Simulation summary

Compound, System, Theory, Remark, Result
unsupported (011) nanosheet comprising 8 cationic layers of orthorhombic Pca21-ZrO₂, "c as polar axis, peroxo groups on both surfaces from 3 additional O per 38 Å² on each", r2SCAN+rVV10, not checked against measurements, polar displacement at the film center normalized to the bulk value (along the bulk polar direction) 53 %; magnitude of the in-plane cation–anion polar displacement at the film center 0.166 angstrom; relative cation–anion displacement at the centre of the film (positive for cations shifted towards the positive surface) 0.050 angstrom
a free-standing (011) film of 8 cation layers cut from polar orthorhombic (Pca21) HfO2, "polar axis c, with 3 × (O replaced by 2 F) on each face per 37 Å² cell", r2SCAN+rVV10, not checked against measurements, polar displacement at the film center normalized to the bulk value (along the bulk polar direction) 54 %; magnitude of the in-plane cation–anion polar displacement at the film center 0.158 angstrom; relative cation–anion displacement at the centre of the film (positive for cations shifted towards the positive surface) 0.060 angstrom
unsupported (010) nanosheet comprising 6 cationic layers of orthorhombic Pca21-Hf₀.₅Zr₀.₅O₂, "polar axis [001], Hf planes alternating with Zr planes, O → 2 F substitution at a coverage of 2 per 27 Å² on each surface", r2SCAN+rVV10, not checked against measurements; it may have no barrier to the lower form; only metastable, polar displacement at the film center normalized to the bulk value (along the bulk polar direction) 64 %; magnitude of the in-plane cation–anion polar displacement at the film center 0.185 angstrom; out-of-plane cation–anion polar displacement magnitude δ⊥ at the film center 0.000 angstrom
6-cation-layer free-standing (0001) slab of hexagonal wurtzite GaN (P63mc), "2×2 periodicity, ion pairs adsorbed at 3 per 35 Å², NH₂⁻ on the positive side and H⁺ on the negative side", r2SCAN+rVV10, not checked against measurements, polar displacement at the film center normalized to the bulk value (along the bulk polar direction) 101 %; magnitude of the in-plane cation–anion polar displacement at the film center 0.000 angstrom; relative cation–anion displacement at the centre of the film (positive for cations shifted towards the positive surface) 0.647 angstrom
a free-standing (0001) film of 6 cation layers cut from wurtzite (P63mc) AlN, "2×2 cell, with 3 × (F⁻ added on the positive face and H⁺ added on the negative face) per 33 Å² cell", r2SCAN+rVV10, not checked against measurements, polar displacement at the film center normalized to the bulk value (along the bulk polar direction) 104 %; magnitude of the in-plane cation–anion polar displacement at the film center 0.000 angstrom; relative cation–anion displacement at the centre of the film (positive for cations shifted towards the positive surface) 0.613 angstrom
3-cation-layer free-standing (0001) slab of hexagonal wurtzite ZnO (P63mc), "2×2 cell, with 1 × (O²⁻ added on the positive face and O²⁻ taken off on the negative face) per 36 Å² cell", r2SCAN+rVV10, not checked against measurements, polar displacement at the film center normalized to the bulk value (along the bulk polar direction) 100 %; magnitude of the in-plane cation–anion polar displacement at the film center 0.012 angstrom; relative cation–anion displacement at the centre of the film (positive for cations shifted towards the positive surface) 0.627 angstrom